compound, symmetry, theory, result
ZnKAsO4, "I-4, tetragonal", "r2SCAN+U, scaled to measurement", E_em(Mn²⁺) from r²SCAN+U 2.16 eV
(01-18)-oriented Fe9Ti2Er surface, "R-3m, rhombohedral", r²SCAN, specific surface energy 2.34 J/m²
Ru2PrB, "Pnma, orthorhombic", r²SCAN, mean atomic volume 15.9 Å3/atom
Co4ThPr, "Pmmm, orthorhombic", r²SCAN, rigidity modulus 31 GPa; modulus of elasticity in tension 85 GPa